Simulation summary

rhombohedral Ba8InN4 (No. 166), on the lattice of Sr8InN4; DFT (r2SCAN); mean distance to the nearest neighbour: 2.724 Å; mean distance from the Ba site to its 3 nearest neighbours: 2.687 Å